First-principles data

1. trigonal RbLiSnCl6(11-20) slab (P312), 9.7 Å slab: HSE12 valence band maximum below the vacuum level 7.80 eV
2. orthorhombic SrPF (Cmcm): HSE06 DOS near E_F (about ±0.4 eV) 0.130 states/eV per atom
3. tetragonal TaMn4Al3(1 1 0) slab (P4/mmm), 4.2 Å slab: HISS largest local magnetic moment (spin contribution) 4.255 μ_B
4. MgGeF4 (P1), sheet, 1 layer: r2SCAN+rVV10 (remark: doubtful) CBM effective mass 1.81 m_e